DFT results

compound & system & theory & remark & result \\
\hline
Mn solute at the Σ5(210)[001] STGB in fcc Rh & substituting on the most compressed Rh site, one solute atom per 0.81 nm² & DFT-r2SCAN & this method missed its lab check & E_seg vs. substitutional solute in bulk Rh (E_seg < 0: segregation favored) -0.06 eV \\
zinc at the coincidence-lattice interface of rhodium (111) with the (0001) face of β-phase Si3N4 & one solute atom per 1.56 nm², matched at 25:3 surface cells, rotated by 30°, Si3N4 strained by 2% and 2% & DFT-PBEsol & not checked against measurements; an idealized interface, with no sites tried inside the Si3N4 & impurity segregation energy from substitutional solution in bulk rhodium, energetically most favourable site (negative if bound) -0.57 eV \\